DFT results

## orthorhombic gallium(III) selenide
r²SCAN and r²SCAN+rVV10 results
remark: signs depend on the cell's orientation
linear EO (Pockels) coefficient r$_{51}$: 5.25 pm/V
linear EO (Pockels) coefficient r$_{13}$: 4.19 pm/V
linear EO (Pockels) coefficient r$_{42}$: -3.09 pm/V
linear EO (Pockels) coefficient r$_{23}$: -2.94 pm/V
linear EO (Pockels) coefficient r$_{33}$: 1.86 pm/V

## MgGaRhO$_4$ (#74), holes in the valence band
r²SCAN with spin–orbit coupling results
remark: The undoped crystal's own electrons and holes change the coefficient by 10 μV/K or more up to 10¹⁸ per cm³ at 900 K, and the second set's often at heavier doping and lower temperature too. Those values hang on the gap, and on giving electrons and holes the same relaxation time. r2SCAN usually makes a gap too narrow. HSE06 gives these bands a gap of 2.60 eV
S at carrier concentration 1e+18 cm⁻³ and T = 900 K: 573 μV K⁻¹
S at carrier concentration 1e+19 cm⁻³ and T = 900 K: 528 μV K⁻¹
S at carrier concentration 1e+20 cm⁻³ and T = 900 K: 334 μV K⁻¹
S at carrier concentration 1e+21 cm⁻³ and T = 900 K: 154 μV K⁻¹

## Mg2MnSc2S6 (C2/m), at 600 K
r²SCAN results
median free path of the heat carriers: 11 nm
median v$_g$ of heat-carrying phonons: 3.4 km s⁻¹
τ$_{median}$ of heat-conducting phonons: 2.9 ps

## sodium cadmium sulfate (#15)
r²SCAN results
remark: without LO-TO splitting
highest-frequency Γ mode without LO–TO splitting: 1163 1/cm

## parakeldyshite (Na2ZrSi2O7) (P-1)
r²SCAN results
square root of the per-axis mean-square displacement (MSD) of Na at 298 K: 0.133 Å
square root of the per-axis mean-square displacement (MSD) of Zr at 298 K: 0.066 Å
square root of the per-axis mean-square displacement (MSD) of Si at 298 K: 0.068 Å
square root of the per-axis mean-square displacement (MSD) of O at 298 K: 0.095 Å

## Cs$_2$SnSe$_3$ (#12), electron carriers
r²SCAN with spin–orbit coupling results
maximum S²σ/τ at room temperature: 7.4 ×10¹⁰ W/(m K² s)
maximum S²σ/τ at 600 K: 14 ×10¹⁰ W/(m K² s)
maximum S²σ/τ at 900 K: 17 ×10¹⁰ W/(m K² s)

## D022 TaPd3 (I4/mmm)
r²SCAN results
electrical resistivity at 300 K: 10 μΩ-cm

## BaNbO2N (P4mm), electrons
HSE06 with spin–orbit coupling results
S at carrier concentration 1e+18 cm⁻³ and T = 900 K: -639 μV K⁻¹
S at carrier concentration 1e+19 cm⁻³ and T = 900 K: -442 μV K⁻¹
S at carrier concentration 1e+20 cm⁻³ and T = 900 K: -247 μV K⁻¹
S at carrier concentration 1e+21 cm⁻³ and T = 900 K: -73 μV K⁻¹

## B2S2O9 (C2), at 600 K
r²SCAN+rVV10 results
median free path of the heat carriers: 7.1 nm
median v$_g$ of heat-carrying phonons: 3.4 km s⁻¹
τ$_{median}$ of heat-conducting phonons: 2.1 ps

## Na$_3$BiMg$_2$O$_6$ (#12), at 300 K
r²SCAN results
phonon frequency at which cumulative κ$_{lat}$ reaches 50% of the total: 80 1/cm
phonon frequency at which cumulative κ$_{lat}$ reaches 90% of the total: 245 1/cm

## Sr$_2$C$_3$ (#43), holes in the valence band
r²SCAN with spin–orbit coupling results
remark: The undoped crystal's own electrons and holes change the coefficient by 10 μV/K or more up to 10¹⁸ per cm³ at 900 K, and the second set's often at heavier doping and lower temperature too. Those values hang on the gap, and on giving electrons and holes the same relaxation time. r2SCAN usually makes a gap too narrow. HSE06 gives these bands a gap of 1.70 eV
maximum S²σ/τ at room temperature: 9.3 ×10¹⁰ W/(m K² s)
maximum S²σ/τ at 600 K: 22 ×10¹⁰ W/(m K² s)
maximum S²σ/τ at 900 K: 31 ×10¹⁰ W/(m K² s)

## MnPd3O8 (R-3m), at 600 K
r²SCAN results
median free path of the heat carriers: 67 nm
median v$_g$ of heat-carrying phonons: 3.2 km s⁻¹
τ$_{median}$ of heat-conducting phonons: 21 ps

## copper(III) oxide (#43)
r²SCAN results
highest polar longitudinal optical phonon frequency: 657 1/cm

## hafnium disulfide (#166), at 300 K
r²SCAN+rVV10 results
lattice component of thermal conductivity (κ$_l$): 13 W/m-K
lattice thermal conductivity without isotope scattering: 13 W/m-K
lattice thermal conductivity at a crystallite size of 100 nm: 6.3 W/m-K
thermal diffusivity α (lattice only): 7.9 mm²/s
volumetric specific heat at constant volume: 1.63 MJ/(m³ K)
heat-capacity-weighted anharmonic linewidth (% of frequency): 3.2

## B1 lanthanum bismuthide, electron carriers
HSE06 with spin–orbit coupling results
S at carrier concentration 1e+18 cm⁻³ and T = 900 K: -21 μV K⁻¹
S at carrier concentration 1e+19 cm⁻³ and T = 900 K: -22 μV K⁻¹
S at carrier concentration 1e+20 cm⁻³ and T = 900 K: -25 μV K⁻¹
S at carrier concentration 1e+21 cm⁻³ and T = 900 K: -34 μV K⁻¹

## lithium triniobate (#8)
r²SCAN results
remark: signs depend on the cell's orientation
piezoelectric polarisation per unit strain, e$_{31}$: 0.22 C/m²
piezoelectric polarisation per unit strain, e$_{32}$: -1.37 C/m²
piezoelectric polarisation per unit strain, e$_{33}$: 1.12 C/m²
piezoelectric polarisation per unit strain, e$_{35}$: -0.75 C/m²

## Sr$_4$P$_2$Te (#227)
HSE results
ε$_∞$: 4.62
refractive index: 2.15
birefringence magnitude: 0.000
below-bandgap Fresnel reflectance: 0.133
α$_e$: 35.9 Å³ per formula unit

## Ca2P2O7 (P21/c), holes
HSE06 with spin–orbit coupling results
remark: The holes are so heavy that they may hop rather than move in bands, which the calculation assumes
S at carrier concentration 1e+18 cm⁻³ and T = 300 K: 764 μV K⁻¹
S at carrier concentration 1e+19 cm⁻³ and T = 300 K: 565 μV K⁻¹
S at carrier concentration 1e+20 cm⁻³ and T = 300 K: 367 μV K⁻¹
S at carrier concentration 1e+21 cm⁻³ and T = 300 K: 165 μV K⁻¹

## KMgP (#129), electron carriers
r²SCAN with spin–orbit coupling results
maximum S²σ/τ at room temperature: 8.4 ×10¹⁰ W/(m K² s)
maximum S²σ/τ at 600 K: 30 ×10¹⁰ W/(m K² s)
maximum S²σ/τ at 900 K: 61 ×10¹⁰ W/(m K² s)

## 2H-tungsten ditelluride (#194), at 600 K
r²SCAN+rVV10 results
phonon frequency at which cumulative κ$_{lat}$ reaches 50% of the total: 49 1/cm
phonon frequency at which cumulative κ$_{lat}$ reaches 90% of the total: 86 1/cm

## nickel sulfate (#63)
r²SCAN+U results
highest phonon frequency ω$_{max}$: 1272 1/cm
highest zone-center longitudinal optical phonon frequency: 1272 1/cm
⟨ω$_{ph}$⟩: 510 1/cm
Debye temperature from the first moment of the phonon density of states: 977 K
maximum phonon gap width Δω$_{max}$: 259 1/cm
zero-point vibrational energy: 94.8 meV/atom

## CaBi$_2$B$_4$O$_{10}$ (#2), electron carriers
HSE06 with spin–orbit coupling results
S at carrier concentration 1e+18 cm⁻³ and T = 300 K: -651 μV K⁻¹
S at carrier concentration 1e+19 cm⁻³ and T = 300 K: -453 μV K⁻¹
S at carrier concentration 1e+20 cm⁻³ and T = 300 K: -258 μV K⁻¹
S at carrier concentration 1e+21 cm⁻³ and T = 300 K: -76 μV K⁻¹

## ordered Mg$_{0.75}$Zn$_{0.25}$O (#47)
r²SCAN results
shortest Mg–O bond length: 2.09 Å
shortest Zn–O bond length: 2.11 Å

## Li$_2$PdF$_6$ (#136), at 300 K
r²SCAN results
median free path of the heat carriers: 10 nm
median v$_g$ of heat-carrying phonons: 2.5 km s⁻¹
τ$_{median}$ of heat-conducting phonons: 3.6 ps